Computed values

NF3 on a suspended single layer of WSe2, non-dissociative adsorption, θ = 0.66 nm⁻² by r2SCAN+rVV10 -> closest nonbonded contact between adsorbate N and surface Se 3.39 Å, maximum change in F–N bond length upon adsorption 0.001 Å